DFT results

GGA-PBE gives MoW2S9 (Cmmm) (at 3 GPa) an electronic DOS in a window of about ±0.4 eV centered on the Fermi energy of 0.635 states/eV per atom.
GGA-PBEsol gives ordered Sn0.5Si2.5Ge2C (Cm, #8) (uniaxially strained by +1.6% along [100]) an electronic DOS in a window of about ±0.4 eV centered on the Fermi energy of 0.077 states/eV per atom.